DFT results

compound & symmetry & case & theory & remark & result \\
\hline
Au9Ti24N16 & Cm & (001) surface & RPBE & on (001), O next to Au, H to Au and Ti & energy of H2O's fragments side by side in RPBE 1.56 eV \\
Mg$_6$Zr$_{21}$C$_{26}$ & Fm$\bar{3}$m, #225 & - & DFT-r2SCAN & - & bulk modulus 187 GPa \\
SrCaZr$_2$O$_6$ & R$\bar{3}$, #148 & (0001)-oriented surface & the study of adsorption in HSE06+D4 (starting from r2SCAN's structures) & - & adsorption energy of F by HSE06+D4 1.43 eV \\
Li$_3$DyAs$_2$ & P$\bar{3}$m1, #164 & (01$\bar{1}$2)-oriented surface & DFT-r2SCAN & - & surface energy 0.78 J/m² \\
LiPd$_2$O$_4$ & I4$_1$/amd, #141 & - & DFT-r2SCAN & - & volume 11.4 Å³ per atom \\
Al$_{34}$(NH)$_4$(NH$_2$)N$_{31}$ & Cm, #8 & - & DFT-r2SCAN & - & formation energy -1.47 eV per atom \\
Zr$_3$N & P6$_3$22, #182 & (20$\bar{2}$1)-oriented surface & DFT (LDA) & - & work function 3.37 eV \\
Sr$_2$PtO$_4$ & P$\bar{6}$2m, #189 & - & DFT-r2SCAN & - & formation energy -2.05 eV per atom \\
Rb2Ba2Ca3H12 & R-3 & - & DFT-r2SCAN & - & net magnetic moment 0.00 μB per atom \\
SrAs & Immm, #71 & - & DFT-r2SCAN & - & volume 32.8 Å³ per atom \\
MgTiPt$_6$ & Fm$\bar{3}$m, #225 & - & DFT-r2SCAN & - & density 17.13 g/cm³; energy above competing phases 12 meV/atom; cohesive energy 5.87 eV/atom; states at Fermi level 0.65 per eV per atom \\
Li$_7$Sr$_8$Mg$_3$Ga$_8$Al$_{14}$N$_{31}$ & P1, #1 & - & DFT-r2SCAN & - & formation energy -1.08 eV per atom \\
InAsO$_4$ & Pbcn, #60 & - & r2SCAN+rVV10 & - & shear modulus 90 GPa; Young's modulus 232 GPa \\
Sc$_3$FeC$_4$ & Immm, #71 & - & DFT-r2SCAN & - & formation energy -0.50 eV per atom \\
ScS$_2$ & C2/m, #12 & - & DFT-HSE06 & - & theoretical band gap 1.53 eV \\
LiPd$_2$Ga & P4/mmm, #123 & - & DFT-r2SCAN & - & volume 13.6 Å³ per atom \\